Formula & System & Functional & Remark & Result \\
\hline
p(2×2)-O on Ru(0001) at a quarter monolayer in hcp hollows & band of the Pt-C stretch of CH bonded to two C and Pt (mixed with the skeletal bend at CH bonded to two C and Pt; one mode per cell) at the reacting site after the step Pt(MeCp)Me3 → C9H15Pt* + H* (Pt(MeCp)Me3 dissociates at a C-H bond of the ring's methyl), supercell cross-section 1.0 nm² & r2SCAN+rVV10 & not checked against measurements; the product may have lower forms & infrared intensity (per cell, field normal to the surface) 0.1 km/mol \\
amorphous SiO₂ surface model (OH coverage = 4.1 nm⁻²) & band of the Si-O stretch of OH bonded to Si (mixed with the bend of OH bonded to Si; motion of the slab's own bonds; the higher in wavenumber of 2 such; one mode per cell) at the reacting site before the step O-H* + O-Hf(NEtMe)3* → (O)2Hf(NEtMe)2* + HNEtMe (earlier: Hf(NEtMe)4 binds at O-H and loses NEtMe as HNEtMe), supercell cross-section 1.5 nm² & rev-vdW-DF2 & not checked against measurements; one small patch, and a learned potential made the glass & infrared intensity (per cell, field normal to the surface) 0.2 km/mol \\
(2×1) Si(001) with H termination everywhere else & band of the antisymmetric Ge-H stretch of GeH3 bonded to Si (2 modes per cell) at the reacting site after the step Ge2H6(g) → GeH3* + GeH3* (at the two atoms of one dimer (bare Si and bare Sn)), supercell cross-section 2.4 nm² & DFT (PBEsol) & not checked against measurements; the product may have lower forms & infrared intensity (per cell, field normal to the surface) 8.7 km/mol \\
pristine Rh(111) & band of the bend of CH bonded to two C and Ru (mixed with the C-C stretch of CH bonded to two C and Ru; the 4th highest in wavenumber of 6 such; 2 modes per cell) at the reacting site after the step RuCp2 → Ru(C5H5)* + C5H5*, supercell cross-section 1.0 nm² & rev-vdW-DF2 & not checked against measurements; the product may have lower forms & infrared intensity (per cell, field normal to the surface) 0.0 km/mol \\
amorphous InGaZnO₄ surface model (OH coverage = 6.9 nm⁻²) & band of the rock of CH3 bonded to Al (the higher in wavenumber of 2 such; 2 modes per cell) at the reacting site before the step O-H* + O-AlMe2* → (O)2AlMe* + CH4 (earlier: AlMe3 monomer binds at O-H and loses Me as CH4), supercell cross-section 1.2 nm² & DFT (PBEsol) & not checked against measurements; one small patch, and a learned potential made the glass; rough, from few k-points & infrared intensity (per cell, summed over both in-plane directions) 210 km/mol \\
hydroxylated monoclinic HfO₂(1̄11) slab carrying 2.3 bridging and 2.3 terminal OH groups per square nanometer & band of the symmetric C-H stretch of CH3 bonded to Al (one mode per cell) at the reacting site after the step O-H* + AlMe3 → O-AlMe2* + CH4, supercell cross-section 1.3 nm² & r2SCAN+rVV10 & not checked against measurements; the product may have lower forms & infrared intensity (per cell, field normal to the surface) 4.2 km/mol \\
NH₂/NH-terminated amorphous Si₃N₄ (4.3 NH₂/nm², 4.3 NH/nm²) & band of the C-H stretch of CH3 bonded to N (the highest in wavenumber of 3 such; 2 modes per cell) at the reacting site after the step N-H* + Hf(NMe2)4 → N-Hf(NMe2)3* + HNMe2, supercell cross-section 1.2 nm² & DFT (PBEsol) & not checked against measurements; one small patch, and a learned potential made the glass; the product may have lower forms; rough, from few k-points & infrared intensity (per cell, summed over both in-plane directions) 71 km/mol \\